Calculated properties

At the DFT-r2SCAN level, amorphous In31Ga27Si27Ge15 oxide (remark: a learned potential made the glass) shows a static dielectric constant of 10.1. According to r2SCAN with HSE06's shift, amorphous Sb43S57 (remark: a learned potential made the glass; this method failed a lab check: Tauc gap, between like materials) has a calculated Tauc gap of 1.53 eV. At the DFT-r2SCAN level, amorphous zirconium-cobalt-aluminum (53 at.% Zr, 31 at.% Co and 16 at.% Al) (remark: a learned potential made the glass) shows a density of 6.619 g/cm³, a mean coordination of 12.1, a mean bond length of 2.935 Å and a formation energy of -0.189 eV/atom. According to DFT-HSE06, non-crystalline Al-Y-Si-O (cation ratio Al:Y:Si = 70:17:13) (remark: a learned potential made the glass) has a calculated gap with tail states of 5.44 eV. At the DFT-r2SCAN level, amorphous In59Sn26Hf15 oxide (remark: a learned potential made the glass) shows a static dielectric constant of 17.0. At the r2SCAN+rVV10 level, amorphous La52Al48 oxide (remark: a learned potential made the glass) shows a density of 5.036 g/cm³, a Young's modulus of 93.0 GPa, a mean coordination of the cations of 5.62, a mean bond length of 2.244 Å and a formation energy of -3.51 eV/atom. At the DFT-r2SCAN level, non-crystalline B-Ca-O (cation ratio B:Ca = 70:30) (remark: a learned potential made the glass) shows a static dielectric constant of 7.16. According to r2SCAN+rVV10, non-crystalline (Hf0.58Si0.42)O2 (remark: a learned potential made the glass) has a density of 6.282 g/cm³, a Young's modulus of 110 GPa, a mean coordination of the cations of 5.21, a mean bond length of 1.943 Å and a formation energy of -3.36 eV/atom. According to DFT-r2SCAN, non-crystalline germanium-silicon-tellurium-selenium (27 at.% Ge, 24 at.% Si, 23 at.% Te and 26 at.% Se) (remark: a learned potential made the glass) has a static dielectric constant of 14.5. At the r2SCAN with HSE06's shift level, non-crystalline Ba-Al-Hf-O (cation ratio Ba:Al:Hf = 39:31:30) (remark: a learned potential made the glass) shows a calculated Tauc gap of 5.34 eV and a refractive index at 633 nm of 1.826. At the r2SCAN+rVV10 level, non-crystalline indium-antimony-selenium (6 at.% In, 13 at.% Sb and 81 at.% Se) (remark: a learned potential made the glass) shows a density of 4.757 g/cm³, a Young's modulus of 16.9 GPa, a mean bond length of 2.541 Å and a formation energy of -0.0788 eV/atom. According to r2SCAN with HSE06's shift, non-crystalline silicon-tellurium (45 at.% Si and 55 at.% Te) (remark: a learned potential made the glass; this method failed a lab check: Tauc gap, between like materials) has a calculated Tauc gap of 1.17 eV. At the r2SCAN with HSE06's shift level, non-crystalline Ti-Ta-Si-Ba-O (cation ratio Ti:Ta:Si:Ba = 42:40:11:7) (remark: a learned potential made the glass) shows a calculated Tauc gap of 4.31 eV and a refractive index at 633 nm of 2.109. At the r2SCAN+rVV10 level, amorphous Ge25Sb25Se50 (remark: a learned potential made the glass) shows a density of 5.083 g/cm³, a Young's modulus of 25.9 GPa, a mean coordination of 2.82, a mean bond length of 2.566 Å and a formation energy of -0.126 eV/atom. At the r2SCAN+rVV10 level, non-crystalline Si33.9Mg6.5O30.4N29.2 (remark: a learned potential made the glass) shows a density of 2.821 g/cm³, a Young's modulus of 155 GPa, a mean coordination of the cations of 4.10, a mean bond length of 1.765 Å and a formation energy of -1.96 eV/atom. At the DFT-r2SCAN level, non-crystalline Ta-doped HfO2 (14 cation % Ta) (remark: a learned potential made the glass) shows a static dielectric constant of 19.6. According to DFT-r2SCAN, amorphous Co66B22Ta12 (remark: a learned potential made the glass) has a density of 10.05 g/cm³, a mean coordination of 12.0, a mean bond length of 2.450 Å and a formation energy of -0.0356 eV/atom. At the r2SCAN+rVV10 level, non-crystalline Si38.5Al3.3O10.5N47.7 (remark: a learned potential made the glass) shows a density of 2.965 g/cm³, a Young's modulus of 223 GPa, a mean coordination of the cations of 4.04, a mean bond length of 1.739 Å and a formation energy of -1.37 eV/atom. According to r2SCAN+rVV10, non-crystalline Si-Ge-B-P-O (cation ratio Si:Ge:B:P = 38:28:21:13) (remark: a learned potential made the glass) has a density of 2.744 g/cm³, a Young's modulus of 52.8 GPa, a mean coordination of the cations of 3.87, a mean bond length of 1.609 Å and a formation energy of -2.42 eV/atom. According to r2SCAN with HSE06's shift, non-crystalline Hf-Al-O (cation ratio Hf:Al = 51:49) (remark: a learned potential made the glass) has a calculated Tauc gap of 5.83 eV and a refractive index at 633 nm of 1.935. At the r2SCAN with HSE06's shift level, amorphous Si21Sb13Te66 (remark: a learned potential made the glass; this method failed a lab check: Tauc gap, between like materials) shows a calculated Tauc gap of 0.998 eV. According to DFT-r2SCAN, amorphous Zn42In41Ge17 oxide (remark: a learned potential made the glass) has a static dielectric constant of 13.3. At the r2SCAN+rVV10 level, amorphous Ge27Sb21S39Se13 (remark: a learned potential made the glass) shows a density of 4.125 g/cm³, a Young's modulus of 24.1 GPa, a mean coordination of 2.75, a mean bond length of 2.438 Å and a formation energy of -0.163 eV/atom. According to DFT-r2SCAN, amorphous cobalt-aluminum-chromium-boron (60 at.% Co, 20 at.% Al, 9 at.% Cr and 11 at.% B) (remark: a learned potential made the glass) has a density of 6.999 g/cm³, a mean coordination of 12.3, a mean bond length of 2.502 Å and a formation energy of -0.0296 eV/atom. At the DFT-r2SCAN level, amorphous Al44Hf24La21Y11 oxide (remark: a learned potential made the glass) shows a static dielectric constant of 15.7. According to r2SCAN+rVV10, non-crystalline Ta-Al-O (cation ratio Ta:Al = 55:45) (remark: a learned potential made the glass) has a density of 6.191 g/cm³, a Young's modulus of 111 GPa, a mean coordination of the cations of 5.17, a mean bond length of 1.900 Å and a formation energy of -3.08 eV/atom. According to DFT-r2SCAN, amorphous Si58B28Zr14 oxynitride with 7% N (remark: a learned potential made the glass) has a static dielectric constant of 5.44. At the r2SCAN+D3 level, non-crystalline germanium-antimony-tellurium (32 at.% Ge, 10 at.% Sb and 58 at.% Te) (remark: a learned potential made the glass) shows a formation energy of 0.0298 eV/atom. At the r2SCAN with HSE06's shift level, amorphous N46Si45C9 at 2.861 g/cm³ (remark: a learned potential made the glass; this method failed a lab check: refractive index) shows a refractive index at 633 nm of 2.261. At the r2SCAN+rVV10 level, non-crystalline La-Ta-Al-O (cation ratio La:Ta:Al = 40:35:25) (remark: a learned potential made the glass) shows a density of 6.572 g/cm³, a Young's modulus of 104 GPa, a mean coordination of the cations of 6.14, a mean bond length of 2.202 Å and a formation energy of -3.41 eV/atom. At the r2SCAN+rVV10 level, amorphous La oxynitride with 23% N (remark: a learned potential made the glass) shows a density of 6.081 g/cm³, a Young's modulus of 70.7 GPa, a mean coordination of the cations of 5.74, a mean bond length of 2.451 Å and a formation energy of -3.06 eV/atom. At the r2SCAN+rVV10 level, non-crystalline Ti-La-Hf-O (cation ratio Ti:La:Hf = 50:42:8) (remark: a learned potential made the glass) shows a density of 5.498 g/cm³, a Young's modulus of 101 GPa, a mean coordination of the cations of 6.36, a mean bond length of 2.232 Å and a formation energy of -3.59 eV/atom.